DFT results

We ran RPBE-D3//r2SCAN+rVV10 on EtCOOH adsorbed on amorphous SiO2 with 4.1 F per nm² (coverage 0.69 per nm², intact) (remark: not checked against measurements; one small patch, and a learned potential made the glass; the surface is metastable, as it has a lower form) and found that its energy of adsorption, negative when adsorption is favorable is -0.47 eV.
We ran RPBE//rev-vdW-DF2 on adsorbed MoO2NBr on β-phase Mo2N(001) with a mixed Mo–N termination (remark: the same calculation in rev-vdW-DF2 missed its lab check) and found that its E_f [Mo(s)/HBr(g)/NH3(g)/H2O(g)/H2(g) references] is -2.44 eV.
We ran r²SCAN on an In atom (bonded to 4 O at 2.05 to 2.15 Å) in a-In–Ga–Zn–O with cation ratio In:Ga:Zn = 2:1:1 (defect-free, quenched sample 5) (remark: such values missed their lab check, which had only other elements; a learned potential made the glass) and found that its ¹¹⁵In nuclear quadrupole coupling constant (C_Q) is 369 MHz and its quadrupolar asymmetry parameter ηQ is 0.40.
When Al3Ta thermal ALD (substrate: Al-terminated Al3Ta(110), pulse 1: Ta(N(CH3)2)5, pulse 2: AlCl3, pulse 3: H2) (doses: 10 Pa for 2 s then 100 Pa for 10 s then 100 Pa for 10 s, with 5 s purges) is calculated with a mean-field microkinetic model on r2SCAN+rVV10//rev-vdW-DF2 (worse than guessing on published processes) (remark: this model missed its lab check; the model has no sink for the precursor's carbon, so any that stays limits growth; saturation is unsure, as dense layers rebuild the surface; no growth of Al3Ta; that may be false, as this functional puts deposition too far uphill; not yet steady), the net number of Al atoms deposited per unit area per cycle at 400 °C is 0.00 atoms/nm² and the net number of Ta atoms deposited per unit area per cycle at 400 °C is 0.065 atoms/nm².
When a surface Rh atom (bonded to 9 Rh, and to O of the adsorbate; 0.1 Å above the adsorbate-free surface's top heavy atom) beside intact adsorbed SOCl2 on adsorbate-free Rh (111) facet (coverage 1.01 per nm²) is calculated with r2SCAN ΔSCF on r2SCAN+rVV10 geometries (remark: at best metastable, as a reacted form is lower), the Rh 3d5/2 BE (vs. EF, one-point calibration to experiment) is 306.93 eV, the EB(Rh 3d5/2) − EB(substrate Rh 3d5/2) is -0.29 eV, the initial-state component of the Rh 3d5/2 binding energy shift with respect to the substrate line is -0.33 eV and the final-state (screening) contribution to the Rh 3d5/2 binding energy shift from the substrate line is 0.04 eV.
We ran CCSD(T)//ωB97X-D3(BJ) on the gas-phase dissociative electron attachment e⁻ + TiF3Cl → TiF2Cl⁻ + F (remark: not checked against measurements; a large triples correction; a ground state's spin is unsure) and found that its reaction threshold energy from thermochemistry at 0 K is 4.33 eV.
When gaseous [AlI3]2 (name: aluminium triiodide dimer) is calculated with binary-encounter-Bethe (BEB) theory on Hartree-Fock orbitals with an ωB97M-V threshold (remark: not checked against measurements), the electron-impact ionisation rate coefficient for Maxwellian electrons at kT = 2 eV is 1.5e-15 m³/s, the electron-impact ionisation rate coefficient for Maxwellian electrons at kT = 3 eV is 1.2e-14 m³/s, the electron-impact ionisation rate coefficient for Maxwellian electrons at kT = 5 eV is 6.8e-14 m³/s and the electron-impact ionisation rate coefficient for Maxwellian electrons at kT = 10 eV is 3e-13 m³/s.
We ran r2SCAN-D4//ωB97X-D3(BJ) on the RuBr3⁻ + Cl dissociation channel of electron attachment to an isolated RuClBr3 molecule (remark: not checked against measurements) and found that its reaction threshold energy from thermochemistry at 0 K is -0.74 eV.